Simulation summary

Calculations on a (010)-oriented monoclinic Zr3Ti2TaN6 surface (C2/m) (4.7 Å slab) with HISS (remark: doubtful: it includes the strain energy of another functional's geometry) yield a surface energy γ of 2.82 J/m2.
Calculations on a (100)-oriented tetragonal BaMgPtGe2 surface (I-4m2) (4.4 Å slab) with SG4 (remark: doubtful: it includes the strain energy of another functional's geometry) yield a surface energy γ of 0.80 J/m2.
Calculations on the (010) surface of InGaS2 (P21/m) (11.0 Å film) with LDA (remark: doubtful: it includes the strain energy of another functional's geometry) yield a surface energy γ of 0.42 J/m2.
With PET-OMat-S+D3(BJ) (machine-learned potential), we obtain for a (311)-oriented L12 Pd3Sn surface (4.8 Å slab) a surface energy γ of 1.96 J/m2.
Calculations on the (110) surface of Pd2AgSb (Fm-3m) (11.4 Å film) with mBEEF (remark: doubtful: it includes the strain energy of another functional's geometry) yield a surface energy γ of 0.73 J/m2.
With r²SCAN, we obtain for a (100)-oriented tetragonal TaPd surface (P4/nmm) (4.9 Å slab) a surface energy γ of 2.65 J/m2.
Calculations on the (11-20) surface of BaSrCu2Si2 (P-3m1) (4.1 Å film) with HSE06 (remark: doubtful: it includes the strain energy of another functional's geometry) yield a surface energy γ of 0.81 J/m2.
With HSE12s, we obtain for a (001)-oriented orthorhombic K2Ag2GeS4 surface (Fddd) (5.2 Å slab) (remark: doubtful: it includes the strain energy of another functional's geometry) a surface energy γ of 0.19 J/m2.